Computed values

Crystal	Space group	Case	Theory	Remark	Result	measured
Ti3Cu2Al3	P3m1	-	GGA-PBEsol	-	bulk modulus B_0 110 GPa	-
TaIrGe	F-43m	-1% biaxial strain in the (110) plane	PET-MAD-S 1.6 (machine-learned potential)	-	volume 17.8 Å^3/atom	-
monoclinic Cs4H4TeS3	Cm, no. 8	-	MACE-MPA-0+D3(BJ) (machine-learned potential)	-	formation enthalpy -0.72 eV/atom	-
SnZrSiGeO7	P1	-	r2SCAN+rVV10	doubtful: it includes the strain energy of another functional's geometry	formation enthalpy -2.60 eV/atom	-
rhombohedral ordered MgS0.5Se0.5	R-3m, no. 166	-1% (0001) biaxial strain	r²SCAN	-	cell length a 3.730 Å; lattice parameter c 18.56 Å; crystal density 3.555 g/cm^3; average nearest-neighbor distance ⟨d_NN⟩ 2.635 Å; smallest first-neighbour distance of magnesium 2.617 Å; d_max from Mg to its first coordination shell 2.687 Å	-
CuAsSe	Pnma	-	AM05	-	density of electronic states g(E) within roughly 0.4 eV on either side of the Fermi level 0.151 states/eV per atom	-
Hg2SnGeP4	I-4	-	HSE06	-	bulk modulus B_0 72 GPa	-
tetragonal SrPtAl3	I4mm, no. 107	-	r²SCAN	-	formation enthalpy -0.73 eV/atom	-
tetragonal MgY2ScN	P4/mmm, no. 123	-	SCAN+rVV10	-	formation enthalpy -0.91 eV/atom	-
trigonal ordered Si0.5Ge0.5	P3m1, no. 156	-	HSE06	-	calculated energy gap 0.96 eV	Si0.5Ge0.5 (alloy, amorphous): optical gap = 1.43 eV (film, hydrogenated a-Si,Ge:H, about 50 at.% Ge, magnetron sputtered, Tauc plot)
hexagonal VC2	P6/mmm, no. 191	at the lattice parameters of VB2	GW (G0W0 from PBEsol)	-	calculated energy gap 0.00 eV	-
rhombohedral Pb2Ge3	R3m, no. 160	-	GGA-PBEsol	-	bulk modulus B_0 44 GPa	-
Ba2SiF8	C2/m	-	GGA-PBEsol	-	lowest ω_opt(Γ) (< 0 if imaginary) 59.31 1/cm; average high-frequency dielectric constant 2.192; directionally averaged long-wavelength refractive index 1.481	-
trigonal GaAl2NP2	P3m1, no. 156	under biaxial strain of +1% in the (0001) plane, other dimensions fixed	HSE06	-	average nearest-neighbor distance ⟨d_NN⟩ 2.161 Å; smallest first-neighbour distance of gallium 1.971 Å; d_max from Ga to its first coordination shell 1.971 Å	-
cubic AuIn	Pm-3m, no. 221	-	r2SCAN+rVV10	-	volume 20.3 Å^3/atom	-
omega-phase titanium	-	under uniaxial strain of -0.75% in the [0001] direction	HSE06	without LO-TO splitting	highest Γ-point phonon frequency 253 1/cm	-